Q: What does r2SCAN meta-GGA give for CuCd2AlS4 (space group I-4)?
A: The ΔH_f is -0.90 eV atom⁻¹.

Task: estimate the DFT (PBEsol) result for ZrCuGaAl (space group Pmmm).
Answer: ΔH_f -0.47 eV atom⁻¹

Task: estimate the r2SCAN meta-GGA result for stannite Cu2HgSiTe4 (space group I-42m).
Answer: ΔH_f -0.15 eV atom⁻¹

Task: estimate the HSE06 hybrid DFT result for TaWRu3 (space group Cmcm).
Answer: ΔH_f -0.16 eV atom⁻¹

Task: estimate the PET-OMat-S (machine-learned potential) result for Ga3As2Sb (space group P3m1).
Answer: ΔH_f -0.24 eV atom⁻¹

Task: estimate the DFT (PBEsol) result for Cd4MnSe2Te3 (space group Imm2) (remark: not the ground state).
Answer: ΔH_f -0.35 eV atom⁻¹

Task: estimate the r2SCAN+D3(BJ) result for NaH4WNS4 (space group I-4).
Answer: ΔH_f -0.65 eV atom⁻¹

Q: What does DFT (PBEsol) give for HfPt2O6 (space group P-31m)?
A: The ΔH_f is -1.49 eV atom⁻¹.